First-principles data

Q: What does r²SCAN+rVV10 give for an individual Ga atom on the (111) surface of Ag?
A: The nearest-neighbor Ag distance at the lowest-energy site is 2.65 Å, the adsorption height at the most stable site, measured from the clean surface's topmost atom is 2.03 Å, the Bader charge at the most stable site is 0.33 e, the abs(m_s) of the adatom from Hirshfeld partitioning, lowest-energy adsorption site is 0.00 Bohr magnetons and the ΔE_hcp-fcc is 0.021 eV.